At the RPBE on r2SCAN geometries level, an excess Pd atom in non-crystalline W36Si14N50 (relaxation started from the biggest holes in the network, averaged over sites) (remark: the same calculation in r2SCAN missed its lab check; a learned potential made the glass; an estimate, as the glass settled further at some sites; single hops understate the barrier to diffusion) shows a saddle-point solution energy of the lowest-barrier hop vs. bulk Pd of 1.62 eV.